{"compound": "Hf2Rh3Si2", "space_group": "No. 55", "method": "PBE", "bulk modulus [GPa]": 198}
{"compound": "ScCoSi2", "space_group": "R-3m", "method": "r2SCAN", "volume [Å³ per atom]": 14.5}